Simulation summary

Formula  System  Theory  Remark  Log10 of the forward rate constant in s⁻¹ (200 °C)  Log10 of the forward rate constant in s⁻¹ (300 °C)  Log10 of the forward rate constant in s⁻¹ (400 °C)
the reaction Rh(EtCp)(CO)2* → Rh(EtCp)(CO)* + CO* on Rh(111) precovered with 7.6 CO per nm²  1.57 nm² cell  harmonic transition-state theory on RPBE//rev-vdW-DF2  may be too fast, as any rise to the separated fragments isn't counted  11.9  12.1  12.2